DFT results

K₂MnBr₂F₂ (I4/mmm, no. 139) by r²SCAN+U => hole mass (in the ab plane) 5.8 m_e, hole mass (along c) 1.4 m_e
Ba₂ZnScSe₅ (Cmc2₁, no. 36) by r²SCAN+rVV10 => plasma frequency 1.39 eV, rms Fermi velocity 2.00 ×10⁵ m/s, resistivity times mean free path 54.1 ×10⁻¹⁶ Ω m², lowest plasma frequency 0.99 eV, highest plasma frequency 1.77 eV, resistivity times mean free path along best axis 34.5 ×10⁻¹⁶ Ω m²
Sc₉InAl₂ (P4/mmm, no. 123) by DFT-r2SCAN => states at the Fermi level per eV per atom of its element (Sc 3d) 0.76, states at the Fermi level per eV per atom of its element (In 5s) 0.003, states at the Fermi level per eV per atom of its element (In 5p) 0.15, states at the Fermi level per eV per atom of its element (Al 3p) 0.17
NiVO₃ (P1̄, no. 2) by r²SCAN+U => electron effective mass 5.30 m_e